r²SCAN run on CoIr3Ga4 [I4/mmm] finished: Co-projected spin moment magnitude from a calculation with spin-orbit coupling = 1.33 μB
r2SCAN+U run on Ba4FeTaO8 [Cmmm] finished: Fe-projected spin moment magnitude from a calculation with spin-orbit coupling = 4.00 μB